Relaxed structures from a DFT study of the reaction SiH2Cl* → SiH2* + Cl* (decomposition of an adsorbed fragment; the group's Cl moves to a surface Si atom that is three or more bonds from its site, and its Si atom bonds to a surface Si atom that is two bonds from its site) at the two atoms of one dimer (Si-SiH2Cl and Si-Cl) on otherwise clean Si(001)-2×1, with one P atom in the nearest like top site that isn't bonded to the site

They can include metastable forms and reference structures, such as a clean host or a free molecule. Learned potentials proposed many of the starting structures, and made any amorphous part.

A slab (Cl2H34PSi112, net moment 1 μB), relaxed in r2SCAN+rVV10 with the first 64 atoms held:
149
Lattice="15.3748 0 0 0 15.3748 0 0 0 25" pbc="T T F"
H 1.922 0.789 6
H 5.766 0.789 6
H 9.609 0.789 6
H 13.453 0.789 6
H 1.922 3.055 6
H 5.766 3.055 6
H 9.609 3.055 6
H 13.453 3.055 6
H 1.922 4.633 6
H 5.766 4.633 6
H 9.609 4.633 6
H 13.453 4.633 6
H 1.922 6.899 6
H 5.766 6.899 6
H 9.609 6.899 6
H 13.453 6.899 6
H 1.922 8.476 6
H 5.766 8.476 6
H 9.609 8.476 6
H 13.453 8.476 6
H 1.922 10.742 6
H 5.766 10.742 6
H 9.609 10.742 6
H 13.453 10.742 6
H 1.922 12.32 6
H 5.766 12.32 6
H 9.609 12.32 6
H 13.453 12.32 6
H 1.922 14.586 6
H 5.766 14.586 6
H 9.609 14.586 6
H 13.453 14.586 6
Si 1.922 1.922 6.968
Si 5.766 1.922 6.968
Si 9.609 1.922 6.968
Si 13.453 1.922 6.968
Si 1.922 5.766 6.968
Si 5.766 5.766 6.968
Si 9.609 5.766 6.968
Si 13.453 5.766 6.968
Si 1.922 9.609 6.968
Si 5.766 9.609 6.968
Si 9.609 9.609 6.968
Si 13.453 9.609 6.968
Si 1.922 13.453 6.968
Si 5.766 13.453 6.968
Si 9.609 13.453 6.968
Si 13.453 13.453 6.968
Si 0 1.922 8.327
Si 3.844 1.922 8.327
Si 7.687 1.922 8.327
Si 11.531 1.922 8.327
Si 0 5.766 8.327
Si 3.844 5.766 8.327
Si 7.687 5.766 8.327
Si 11.531 5.766 8.327
Si 0 9.609 8.327
Si 3.844 9.609 8.327
Si 7.687 9.609 8.327
Si 11.531 9.609 8.327
Si 0 13.453 8.327
Si 3.844 13.453 8.327
Si 7.687 13.453 8.327
Si 11.531 13.453 8.327
Si 3.869 0.002 9.694
Si 7.628 0 9.688
Si 15.312 -0.001 9.684
Si 3.898 3.842 9.675
Si 7.664 3.844 9.679
Si 11.591 3.846 9.677
Si 15.357 3.844 9.686
Si 3.867 7.684 9.688
Si 7.632 7.687 9.681
Si 11.562 7.688 9.677
Si 15.316 7.688 9.683
Si 3.901 11.534 9.678
Si 7.672 11.532 9.686
Si 11.587 11.531 9.688
Si 15.352 11.531 9.689
Si 11.543 15.371 9.689
Si 1.893 0 10.942
Si 1.951 3.843 10.942
Si 9.633 3.852 10.928
Si 1.896 7.686 10.942
Si 9.597 7.693 10.925
Si 1.95 11.532 10.94
Si 9.633 11.531 10.955
Si 9.579 15.363 10.957
Si 5.778 3.836 11.126
Si 13.474 3.846 11.137
Si 5.75 7.677 11.145
Si 13.431 7.693 11.144
Si 5.787 11.543 11.13
Si 13.423 15.368 11.143
Si 5.75 0.009 11.161
Si 13.474 11.529 11.151
Si 9.584 1.932 12.24
Si 9.612 5.776 12.232
Si 1.924 1.922 12.271
Si 1.923 5.765 12.27
Si 1.924 9.609 12.267
Si 9.647 9.599 12.252
Si 9.601 13.445 12.302
Si 1.919 13.452 12.269
Si 13.462 1.924 12.541
Si 5.762 5.74 12.546
Si 13.456 5.763 12.546
Si 5.745 9.618 12.522
Si 5.779 1.942 12.57
Si 13.443 9.609 12.565
Si 5.765 13.453 12.561
Si 13.444 13.452 12.563
Si 7.828 5.68 13.736
Si 7.791 9.566 13.716
Si 0.108 1.812 13.807
Si 7.843 1.946 13.785
Si 11.41 1.948 13.756
Si 3.74 2.035 13.809
Si 3.738 5.651 13.807
Si 11.4 5.777 13.755
Si 0.107 5.874 13.805
Si 0.108 9.5 13.8
Si 3.737 9.721 13.804
Si 11.402 9.685 13.808
Si 3.733 13.346 13.805
Si 11.42 13.327 13.835
Si 0.104 13.557 13.806
Si 7.78 13.57 13.842
Si 2.854 0.003 14.538
Si 0.987 3.844 14.542
Si 2.86 7.686 14.534
Si 0.993 11.528 14.539
Si 8.698 11.544 14.595
Si 10.495 15.339 14.551
Si 10.609 3.858 14.876
P 8.303 3.843 15.046
Si 8.395 7.644 14.951
Si 10.802 7.713 14.957
Si 8.282 0.076 15.216
Si 3.209 3.843 15.272
Si 0.636 7.689 15.261
Si 3.217 11.533 15.268
Si 10.928 11.505 15.277
Si 0.629 15.372 15.264
Cl 11.489 7.667 16.919
H 6.009 7.671 17.049
Si 7.47 7.939 17.076
Cl 7.712 9.939 17.574
H 8.11 7.135 18.14

A slab (Cl2H34PSi112, net moment 1 μB), relaxed in r2SCAN+rVV10 with the first 64 atoms held:
149
Lattice="15.3748 0 0 0 15.3748 0 0 0 25" pbc="T T F"
H 1.922 0.789 6
H 5.766 0.789 6
H 9.609 0.789 6
H 13.453 0.789 6
H 1.922 3.055 6
H 5.766 3.055 6
H 9.609 3.055 6
H 13.453 3.055 6
H 1.922 4.633 6
H 5.766 4.633 6
H 9.609 4.633 6
H 13.453 4.633 6
H 1.922 6.899 6
H 5.766 6.899 6
H 9.609 6.899 6
H 13.453 6.899 6
H 1.922 8.476 6
H 5.766 8.476 6
H 9.609 8.476 6
H 13.453 8.476 6
H 1.922 10.742 6
H 5.766 10.742 6
H 9.609 10.742 6
H 13.453 10.742 6
H 1.922 12.32 6
H 5.766 12.32 6
H 9.609 12.32 6
H 13.453 12.32 6
H 1.922 14.586 6
H 5.766 14.586 6
H 9.609 14.586 6
H 13.453 14.586 6
Si 1.922 1.922 6.968
Si 5.766 1.922 6.968
Si 9.609 1.922 6.968
Si 13.453 1.922 6.968
Si 1.922 5.766 6.968
Si 5.766 5.766 6.968
Si 9.609 5.766 6.968
Si 13.453 5.766 6.968
Si 1.922 9.609 6.968
Si 5.766 9.609 6.968
Si 9.609 9.609 6.968
Si 13.453 9.609 6.968
Si 1.922 13.453 6.968
Si 5.766 13.453 6.968
Si 9.609 13.453 6.968
Si 13.453 13.453 6.968
Si 0 1.922 8.327
Si 3.844 1.922 8.327
Si 7.687 1.922 8.327
Si 11.531 1.922 8.327
Si 0 5.766 8.327
Si 3.844 5.766 8.327
Si 7.687 5.766 8.327
Si 11.531 5.766 8.327
Si 0 9.609 8.327
Si 3.844 9.609 8.327
Si 7.687 9.609 8.327
Si 11.531 9.609 8.327
Si 0 13.453 8.327
Si 3.844 13.453 8.327
Si 7.687 13.453 8.327
Si 11.531 13.453 8.327
Si 3.869 0.002 9.692
Si 7.628 0.001 9.687
Si 15.314 -0.001 9.683
Si 3.898 3.842 9.675
Si 7.663 3.844 9.679
Si 11.593 3.846 9.676
Si 15.359 3.843 9.685
Si 3.865 7.685 9.69
Si 7.63 7.687 9.681
Si 11.56 7.689 9.68
Si 15.315 7.688 9.682
Si 3.901 11.533 9.68
Si 7.671 11.532 9.687
Si 11.585 11.53 9.691
Si 15.351 11.532 9.688
Si 11.548 15.372 9.687
Si 1.895 0.001 10.941
Si 1.951 3.843 10.943
Si 9.635 3.85 10.924
Si 1.893 7.687 10.943
Si 9.592 7.696 10.927
Si 1.947 11.533 10.94
Si 9.583 15.367 10.95
Si 9.63 11.527 10.961
Si 5.778 3.837 11.127
Si 13.477 3.845 11.136
Si 5.749 7.677 11.147
Si 13.431 7.692 11.143
Si 5.788 11.54 11.134
Si 13.425 15.369 11.142
Si 5.75 0.01 11.159
Si 13.474 11.528 11.151
Si 9.585 1.932 12.238
Si 9.612 5.774 12.227
Si 1.926 1.921 12.271
Si 1.924 5.764 12.27
Si 1.919 9.612 12.266
Si 9.632 9.597 12.268
Si 1.92 13.454 12.268
Si 9.603 13.451 12.293
Si 13.467 1.924 12.54
Si 5.762 5.741 12.547
Si 13.464 5.762 12.544
Si 5.744 9.614 12.531
Si 5.779 1.943 12.57
Si 13.447 9.608 12.566
Si 5.763 13.454 12.557
Si 13.449 13.452 12.562
Si 7.831 5.679 13.731
Si 11.405 5.773 13.745
Si 0.112 1.813 13.808
Si 7.844 1.946 13.782
Si 11.414 1.948 13.754
Si 3.74 2.036 13.811
Si 3.737 5.654 13.805
Si 0.111 5.877 13.81
Si 0.109 9.498 13.808
Si 7.778 9.559 13.753
Si 3.73 9.718 13.799
Si 11.405 9.673 13.806
Si 3.733 13.345 13.805
Si 11.421 13.337 13.828
Si 0.108 13.558 13.806
Si 7.781 13.583 13.828
Si 2.856 0.004 14.539
Si 0.99 3.846 14.541
Si 2.866 7.686 14.542
Si 0.995 11.527 14.539
Si 8.701 11.559 14.562
Si 10.491 15.345 14.551
Si 10.608 3.858 14.866
P 8.304 3.843 15.042
Si 8.407 7.627 14.964
Si 10.811 7.701 14.953
Si 8.279 0.079 15.218
Si 10.916 11.506 15.248
Si 3.211 3.847 15.27
Si 0.637 7.688 15.275
Si 3.22 11.529 15.267
Si 0.631 15.372 15.266
Cl 11.51 7.644 16.915
Cl 5.46 7.768 16.941
Si 7.532 7.71 17.124
H 7.938 8.95 17.826
H 7.867 6.521 17.939

A slab (Cl2H34PSi112, net moment 1 μB), relaxed in r2SCAN+rVV10 with the first 64 atoms held:
149
Lattice="15.3748 0 0 0 15.3748 0 0 0 25" pbc="T T F"
H 1.922 0.789 6
H 5.766 0.789 6
H 9.609 0.789 6
H 13.453 0.789 6
H 1.922 3.055 6
H 5.766 3.055 6
H 9.609 3.055 6
H 13.453 3.055 6
H 1.922 4.633 6
H 5.766 4.633 6
H 9.609 4.633 6
H 13.453 4.633 6
H 1.922 6.899 6
H 5.766 6.899 6
H 9.609 6.899 6
H 13.453 6.899 6
H 1.922 8.476 6
H 5.766 8.476 6
H 9.609 8.476 6
H 13.453 8.476 6
H 1.922 10.742 6
H 5.766 10.742 6
H 9.609 10.742 6
H 13.453 10.742 6
H 1.922 12.32 6
H 5.766 12.32 6
H 9.609 12.32 6
H 13.453 12.32 6
H 1.922 14.586 6
H 5.766 14.586 6
H 9.609 14.586 6
H 13.453 14.586 6
Si 1.922 1.922 6.968
Si 5.766 1.922 6.968
Si 9.609 1.922 6.968
Si 13.453 1.922 6.968
Si 1.922 5.766 6.968
Si 5.766 5.766 6.968
Si 9.609 5.766 6.968
Si 13.453 5.766 6.968
Si 1.922 9.609 6.968
Si 5.766 9.609 6.968
Si 9.609 9.609 6.968
Si 13.453 9.609 6.968
Si 1.922 13.453 6.968
Si 5.766 13.453 6.968
Si 9.609 13.453 6.968
Si 13.453 13.453 6.968
Si 0 1.922 8.327
Si 3.844 1.922 8.327
Si 7.687 1.922 8.327
Si 11.531 1.922 8.327
Si 0 5.766 8.327
Si 3.844 5.766 8.327
Si 7.687 5.766 8.327
Si 11.531 5.766 8.327
Si 0 9.609 8.327
Si 3.844 9.609 8.327
Si 7.687 9.609 8.327
Si 11.531 9.609 8.327
Si 0 13.453 8.327
Si 3.844 13.453 8.327
Si 7.687 13.453 8.327
Si 11.531 13.453 8.327
Si 3.878 0.002 9.696
Si 7.649 -0.001 9.693
Si 11.569 0.001 9.679
Si 15.324 0.002 9.681
Si 3.888 3.844 9.67
Si 7.656 3.846 9.674
Si 11.583 3.843 9.682
Si 15.346 3.842 9.692
Si 3.876 7.687 9.695
Si 7.635 7.689 9.684
Si 11.565 7.688 9.674
Si 15.326 7.686 9.677
Si 3.894 11.531 9.678
Si 7.654 11.529 9.682
Si 11.564 11.53 9.697
Si 15.344 11.533 9.692
Si 1.902 0.001 10.943
Si 1.944 3.844 10.943
Si 9.618 3.846 10.928
Si 1.901 7.687 10.943
Si 9.604 7.695 10.924
Si 1.943 11.531 10.942
Si 9.618 15.365 10.946
Si 9.599 11.522 10.966
Si 13.443 0.006 11.141
Si 5.767 3.846 11.113
Si 13.443 7.684 11.127
Si 5.773 11.529 11.133
Si 5.767 0.003 11.161
Si 13.463 3.836 11.152
Si 5.76 7.687 11.161
Si 13.457 11.539 11.151
Si 9.641 1.924 12.241
Si 9.615 5.774 12.221
Si 1.922 1.923 12.271
Si 1.923 5.765 12.271
Si 1.92 9.609 12.27
Si 9.572 9.589 12.273
Si 1.921 13.453 12.269
Si 9.606 13.452 12.285
Si 5.761 1.951 12.546
Si 5.765 5.739 12.546
Si 13.46 5.767 12.542
Si 13.466 9.602 12.536
Si 13.439 1.919 12.571
Si 5.769 9.62 12.56
Si 5.765 13.443 12.554
Si 13.449 13.466 12.559
Si 7.826 2.054 13.741
Si 7.838 5.696 13.725
Si 11.402 5.775 13.741
Si 0.104 1.812 13.807
Si 11.387 1.855 13.804
Si 3.737 2.04 13.81
Si 3.74 5.653 13.807
Si 0.107 5.874 13.807
Si 0.108 9.497 13.807
Si 7.799 9.647 13.812
Si 11.425 9.574 13.758
Si 3.737 9.722 13.803
Si 3.737 13.34 13.804
Si 7.79 13.364 13.811
Si 0.106 13.566 13.805
Si 11.422 13.569 13.818
Si 2.866 0.001 14.537
Si 0.985 3.843 14.542
Si 2.861 7.689 14.536
Si 0.982 11.532 14.538
Si 10.497 11.561 14.542
Si 8.678 0.024 14.562
Si 10.666 3.84 14.845
P 8.353 3.868 15.048
Si 8.346 7.649 14.975
Si 10.75 7.672 14.976
Si 10.894 0.021 15.23
Si 8.291 11.516 15.227
Si 0.643 0.001 15.263
Si 3.208 3.848 15.273
Si 0.637 7.685 15.267
Si 3.205 11.53 15.265
Cl 11.521 7.656 16.905
H 6.009 7.368 17.07
Si 7.492 7.453 17.142
H 8.017 6.244 17.819
Cl 7.979 9.097 18.281

A slab (Cl2H34PSi112, net moment 1 μB), relaxed in r2SCAN+rVV10 with the first 64 atoms held:
149
Lattice="15.3748 0 0 0 15.3748 0 0 0 25" pbc="T T F"
H 1.922 0.789 6
H 5.766 0.789 6
H 9.609 0.789 6
H 13.453 0.789 6
H 1.922 3.055 6
H 5.766 3.055 6
H 9.609 3.055 6
H 13.453 3.055 6
H 1.922 4.633 6
H 5.766 4.633 6
H 9.609 4.633 6
H 13.453 4.633 6
H 1.922 6.899 6
H 5.766 6.899 6
H 9.609 6.899 6
H 13.453 6.899 6
H 1.922 8.476 6
H 5.766 8.476 6
H 9.609 8.476 6
H 13.453 8.476 6
H 1.922 10.742 6
H 5.766 10.742 6
H 9.609 10.742 6
H 13.453 10.742 6
H 1.922 12.32 6
H 5.766 12.32 6
H 9.609 12.32 6
H 13.453 12.32 6
H 1.922 14.586 6
H 5.766 14.586 6
H 9.609 14.586 6
H 13.453 14.586 6
Si 1.922 1.922 6.968
Si 5.766 1.922 6.968
Si 9.609 1.922 6.968
Si 13.453 1.922 6.968
Si 1.922 5.766 6.968
Si 5.766 5.766 6.968
Si 9.609 5.766 6.968
Si 13.453 5.766 6.968
Si 1.922 9.609 6.968
Si 5.766 9.609 6.968
Si 9.609 9.609 6.968
Si 13.453 9.609 6.968
Si 1.922 13.453 6.968
Si 5.766 13.453 6.968
Si 9.609 13.453 6.968
Si 13.453 13.453 6.968
Si 0 1.922 8.327
Si 3.844 1.922 8.327
Si 7.687 1.922 8.327
Si 11.531 1.922 8.327
Si 0 5.766 8.327
Si 3.844 5.766 8.327
Si 7.687 5.766 8.327
Si 11.531 5.766 8.327
Si 0 9.609 8.327
Si 3.844 9.609 8.327
Si 7.687 9.609 8.327
Si 11.531 9.609 8.327
Si 0 13.453 8.327
Si 3.844 13.453 8.327
Si 7.687 13.453 8.327
Si 11.531 13.453 8.327
Si 3.879 0.001 9.696
Si 7.649 -0.001 9.694
Si 11.569 0 9.681
Si 15.324 0.002 9.681
Si 3.887 3.844 9.671
Si 7.656 3.846 9.675
Si 11.583 3.843 9.684
Si 15.346 3.842 9.691
Si 3.875 7.686 9.694
Si 7.635 7.689 9.683
Si 11.566 7.687 9.675
Si 15.327 7.686 9.676
Si 3.892 11.531 9.677
Si 7.652 11.529 9.681
Si 11.567 11.531 9.696
Si 15.345 11.533 9.69
Si 1.903 0.001 10.943
Si 1.942 3.844 10.943
Si 9.617 3.848 10.93
Si 1.901 7.687 10.942
Si 9.605 7.693 10.923
Si 1.941 11.532 10.942
Si 9.601 11.524 10.96
Si 9.617 15.364 10.951
Si 13.443 0.007 11.141
Si 5.767 3.846 11.113
Si 13.444 7.683 11.126
Si 5.771 11.529 11.131
Si 13.459 11.539 11.15
Si 5.768 0.002 11.163
Si 13.463 3.837 11.153
Si 5.76 7.686 11.159
Si 9.64 1.925 12.244
Si 9.612 5.775 12.228
Si 1.922 1.923 12.271
Si 1.924 5.764 12.27
Si 1.922 9.61 12.267
Si 9.575 9.592 12.263
Si 9.602 13.447 12.289
Si 1.921 13.454 12.269
Si 5.759 1.951 12.547
Si 5.762 5.74 12.546
Si 13.464 5.768 12.544
Si 13.474 9.601 12.534
Si 13.44 1.92 12.571
Si 5.766 9.62 12.555
Si 5.764 13.441 12.556
Si 13.452 13.465 12.558
Si 7.824 2.053 13.743
Si 7.832 5.693 13.731
Si 11.406 5.775 13.744
Si 0.106 1.813 13.808
Si 11.388 1.856 13.804
Si 3.736 2.041 13.811
Si 3.737 5.656 13.803
Si 0.112 5.878 13.81
Si 0.114 9.493 13.809
Si 11.429 9.576 13.75
Si 3.736 9.719 13.797
Si 7.801 9.652 13.794
Si 3.736 13.338 13.805
Si 7.786 13.357 13.819
Si 0.108 13.565 13.806
Si 11.424 13.566 13.819
Si 2.867 0.001 14.537
Si 0.988 3.845 14.541
Si 2.869 7.688 14.544
Si 0.985 11.53 14.537
Si 10.498 11.559 14.541
Si 8.673 0.021 14.563
Si 10.666 3.84 14.846
Si 8.347 7.656 14.955
Si 10.747 7.678 14.967
P 8.354 3.868 15.053
Si 10.89 0.02 15.225
Si 8.289 11.504 15.234
Si 0.644 0.002 15.263
Si 3.21 3.852 15.272
Si 0.639 7.686 15.279
Si 3.208 11.525 15.263
Cl 11.482 7.681 16.915
Cl 5.425 7.766 16.955
Si 7.496 7.641 17.128
H 7.797 6.387 17.856
H 7.937 8.811 17.92

A slab (Cl2H34PSi112, net moment 1 μB), relaxed in r2SCAN+rVV10 with the first 64 atoms held:
149
Lattice="15.3748 0 0 0 15.3748 0 0 0 25" pbc="T T F"
H 1.922 0.789 6
H 5.766 0.789 6
H 9.609 0.789 6
H 13.453 0.789 6
H 1.922 3.055 6
H 5.766 3.055 6
H 9.609 3.055 6
H 13.453 3.055 6
H 1.922 4.633 6
H 5.766 4.633 6
H 9.609 4.633 6
H 13.453 4.633 6
H 1.922 6.899 6
H 5.766 6.899 6
H 9.609 6.899 6
H 13.453 6.899 6
H 1.922 8.476 6
H 5.766 8.476 6
H 9.609 8.476 6
H 13.453 8.476 6
H 1.922 10.742 6
H 5.766 10.742 6
H 9.609 10.742 6
H 13.453 10.742 6
H 1.922 12.32 6
H 5.766 12.32 6
H 9.609 12.32 6
H 13.453 12.32 6
H 1.922 14.586 6
H 5.766 14.586 6
H 9.609 14.586 6
H 13.453 14.586 6
Si 1.922 1.922 6.968
Si 5.766 1.922 6.968
Si 9.609 1.922 6.968
Si 13.453 1.922 6.968
Si 1.922 5.766 6.968
Si 5.766 5.766 6.968
Si 9.609 5.766 6.968
Si 13.453 5.766 6.968
Si 1.922 9.609 6.968
Si 5.766 9.609 6.968
Si 9.609 9.609 6.968
Si 13.453 9.609 6.968
Si 1.922 13.453 6.968
Si 5.766 13.453 6.968
Si 9.609 13.453 6.968
Si 13.453 13.453 6.968
Si 0 1.922 8.327
Si 3.844 1.922 8.327
Si 7.687 1.922 8.327
Si 11.531 1.922 8.327
Si 0 5.766 8.327
Si 3.844 5.766 8.327
Si 7.687 5.766 8.327
Si 11.531 5.766 8.327
Si 0 9.609 8.327
Si 3.844 9.609 8.327
Si 7.687 9.609 8.327
Si 11.531 9.609 8.327
Si 0 13.453 8.327
Si 3.844 13.453 8.327
Si 7.687 13.453 8.327
Si 11.531 13.453 8.327
Si 3.879 0.001 9.696
Si 7.649 -0.001 9.693
Si 11.569 0 9.68
Si 15.323 0.002 9.681
Si 3.888 3.844 9.671
Si 7.657 3.846 9.676
Si 11.581 3.844 9.685
Si 15.346 3.842 9.692
Si 3.876 7.686 9.695
Si 7.635 7.689 9.684
Si 11.565 7.686 9.674
Si 15.326 7.686 9.677
Si 3.893 11.531 9.676
Si 7.652 11.529 9.68
Si 11.567 11.532 9.695
Si 15.345 11.533 9.691
Si 1.902 0.001 10.943
Si 1.943 3.844 10.943
Si 9.616 3.851 10.935
Si 1.901 7.686 10.943
Si 9.604 7.69 10.924
Si 1.943 11.531 10.942
Si 9.618 15.363 10.948
Si 9.601 11.526 10.958
Si 13.443 0.007 11.141
Si 5.768 3.847 11.115
Si 13.443 7.683 11.127
Si 5.772 11.53 11.131
Si 13.459 11.54 11.149
Si 5.767 0.002 11.161
Si 13.462 3.837 11.153
Si 5.76 7.685 11.161
Si 9.643 1.923 12.241
Si 9.608 5.777 12.236
Si 1.922 1.923 12.272
Si 1.922 5.766 12.272
Si 1.922 9.609 12.269
Si 9.577 9.592 12.257
Si 9.603 13.448 12.288
Si 1.921 13.453 12.269
Si 5.761 1.949 12.545
Si 13.457 5.767 12.544
Si 13.47 9.603 12.532
Si 13.438 1.92 12.571
Si 5.766 5.739 12.551
Si 5.769 9.62 12.554
Si 5.765 13.442 12.554
Si 13.45 13.466 12.558
Si 7.826 2.051 13.736
Si 7.832 5.694 13.748
Si 11.426 9.575 13.747
Si 0.104 1.812 13.807
Si 11.387 1.857 13.805
Si 3.738 2.04 13.81
Si 3.739 5.653 13.808
Si 11.403 5.776 13.75
Si 0.106 5.874 13.807
Si 0.109 9.497 13.806
Si 7.806 9.648 13.789
Si 3.739 9.721 13.802
Si 3.737 13.34 13.803
Si 7.787 13.358 13.816
Si 0.107 13.566 13.805
Si 11.423 13.567 13.819
Si 2.866 0.001 14.537
Si 0.985 3.843 14.542
Si 2.861 7.688 14.536
Si 0.982 11.532 14.538
Si 10.499 11.559 14.539
Si 8.674 0.021 14.56
Si 10.662 3.838 14.849
Si 8.346 7.661 14.974
Si 10.749 7.681 14.973
P 8.352 3.856 15.054
Si 10.89 0.021 15.226
Si 8.289 11.503 15.227
Si 0.643 0.002 15.263
Si 3.207 3.847 15.273
Si 0.636 7.686 15.267
Si 3.206 11.53 15.263
Cl 11.513 7.704 16.905
H 6.041 7.909 17.116
Si 7.52 7.772 17.158
H 8.095 8.924 17.891
Cl 7.973 6.052 18.195

A slab (Cl2H37PSi112), relaxed in r2SCAN+rVV10 with the first 64 atoms held:
152
Lattice="15.3748 0 0 0 15.3748 0 0 0 25" pbc="T T F"
H 1.922 0.789 6
H 5.766 0.789 6
H 9.609 0.789 6
H 13.453 0.789 6
H 1.922 3.055 6
H 5.766 3.055 6
H 9.609 3.055 6
H 13.453 3.055 6
H 1.922 4.633 6
H 5.766 4.633 6
H 9.609 4.633 6
H 13.453 4.633 6
H 1.922 6.899 6
H 5.766 6.899 6
H 9.609 6.899 6
H 13.453 6.899 6
H 1.922 8.476 6
H 5.766 8.476 6
H 9.609 8.476 6
H 13.453 8.476 6
H 1.922 10.742 6
H 5.766 10.742 6
H 9.609 10.742 6
H 13.453 10.742 6
H 1.922 12.32 6
H 5.766 12.32 6
H 9.609 12.32 6
H 13.453 12.32 6
H 1.922 14.586 6
H 5.766 14.586 6
H 9.609 14.586 6
H 13.453 14.586 6
Si 1.922 1.922 6.968
Si 5.766 1.922 6.968
Si 9.609 1.922 6.968
Si 13.453 1.922 6.968
Si 1.922 5.766 6.968
Si 5.766 5.766 6.968
Si 9.609 5.766 6.968
Si 13.453 5.766 6.968
Si 1.922 9.609 6.968
Si 5.766 9.609 6.968
Si 9.609 9.609 6.968
Si 13.453 9.609 6.968
Si 1.922 13.453 6.968
Si 5.766 13.453 6.968
Si 9.609 13.453 6.968
Si 13.453 13.453 6.968
Si 0 1.922 8.327
Si 3.844 1.922 8.327
Si 7.687 1.922 8.327
Si 11.531 1.922 8.327
Si 0 5.766 8.327
Si 3.844 5.766 8.327
Si 7.687 5.766 8.327
Si 11.531 5.766 8.327
Si 0 9.609 8.327
Si 3.844 9.609 8.327
Si 7.687 9.609 8.327
Si 11.531 9.609 8.327
Si 0 13.453 8.327
Si 3.844 13.453 8.327
Si 7.687 13.453 8.327
Si 11.531 13.453 8.327
Si 3.874 -0.001 9.703
Si 15.31 0 9.685
Si 3.889 3.847 9.687
Si 7.654 3.847 9.682
Si 15.346 3.843 9.691
Si 11.562 3.851 9.692
Si 3.879 7.678 9.675
Si 7.643 7.684 9.679
Si 11.581 7.675 9.661
Si 15.333 7.684 9.673
Si 3.889 11.537 9.675
Si 7.662 11.535 9.673
Si 11.598 11.544 9.667
Si 15.363 11.534 9.687
Si 7.637 15.371 9.702
Si 11.529 15.366 9.708
Si 1.891 0.001 10.944
Si 1.913 7.686 10.927
Si 9.625 7.663 10.9
Si 9.641 11.566 10.905
Si 1.934 3.846 10.958
Si 9.602 3.877 10.962
Si 1.948 11.526 10.96
Si 9.57 15.347 11.011
Si 13.421 0 11.15
Si 5.778 3.848 11.141
Si 13.454 3.839 11.14
Si 5.754 7.661 11.132
Si 13.451 7.677 11.12
Si 5.773 11.548 11.114
Si 13.478 11.545 11.128
Si 5.761 0 11.18
Si 9.706 9.611 12.116
Si 1.915 1.918 12.282
Si 9.573 1.944 12.259
Si 1.939 5.78 12.263
Si 9.567 5.807 12.295
Si 1.976 9.59 12.266
Si 9.545 13.406 12.347
Si 1.917 13.457 12.28
Si 13.42 5.76 12.542
Si 5.745 9.613 12.467
Si 13.479 9.61 12.501
Si 5.775 1.947 12.573
Si 13.443 1.925 12.563
Si 5.767 5.749 12.577
Si 5.776 13.434 12.582
Si 13.452 13.452 12.565
Si 7.863 9.588 13.474
Si 11.44 9.613 13.696
Si 0.1 1.803 13.825
Si 3.737 2.029 13.814
Si 7.828 1.982 13.805
Si 11.381 1.973 13.78
Si 3.719 5.694 13.79
Si 0.091 5.806 13.762
Si 11.371 5.772 13.784
Si 0.122 9.573 13.75
Si 3.76 9.665 13.797
Si 3.739 13.349 13.809
Si 11.411 13.381 13.815
Si 0.108 13.57 13.828
Si 7.798 5.755 13.858
Si 7.765 13.412 13.926
Si 1.026 3.815 14.542
Si 1.052 11.562 14.538
Si 2.866 0 14.558
Si 10.455 15.365 14.571
Si 3.189 7.678 14.948
Si 10.769 7.737 14.929
Si 10.61 3.871 14.973
Si 0.78 7.69 15.003
Si 8.369 7.842 14.981
Si 8.371 11.312 14.999
Si 10.766 11.445 14.995
Si 8.252 0.04 15.145
P 8.285 3.862 15.096
Si 3.234 3.862 15.242
Si 3.264 11.509 15.236
Si 0.637 0.001 15.286
H 11.099 3.855 16.379
H 0.249 7.698 16.395
H 6.152 9.589 16.415
H 11.333 11.407 16.374
Si 7.639 9.571 16.499
Cl 3.886 7.631 16.908
Cl 11.568 7.793 16.855
H 8.04 9.555 17.934
